Calculated properties

When the (01-12) surface of W7Mo [R-3m] (slab: large) is calculated with BEEF-vdW, on RPBE's structures, the H$_{2}$O adsorption energy (BEEF-vdW) is -0.51 eV, the NH$_{3}$ adsorption energy (BEEF-vdW) is -0.93 eV and the H$_{2}$O adsorption energy minus NH$_{3}$ adsorption energy using the BEEF-vdW functional is 0.42 eV.